Simulation summary

| compound | symmetry | theory | remark | electron effective mass m* [m_e] |
|---|---|---|---|---|
| tetragonal CaN4SrZr2 | P4mm | r²SCAN+D3(BJ)-ATM | doubtful | 0.37 |